Simulation summary

K4LiPu3O12 (space group Im-3m) was studied in r2SCAN, where its cell volume per atom equals 15 Å^3/atom. Within r2SCAN, Ca<sub>3</sub>MgPd<sub>8</sub> (space group R3m, No. 160) is found to have an imaginary part of the dielectric constant due to interband transitions at 3 eV of 9.8 and an imaginary part of the dielectric constant due to interband transitions at 5 eV of 5.0.